Within HSE12s, CaNbB4 (No. 191) is found to have an average DOS within approximately ±0.2 eV of the Fermi level of 0.302 states/eV per atom.
ZrAu (No. 129) was studied in PBEsol, where its average DOS within approximately ±0.2 eV of the Fermi level equals 0.535 states/eV per atom and its avg. Fermi velocity vF equals 5.026 10⁵ m/s.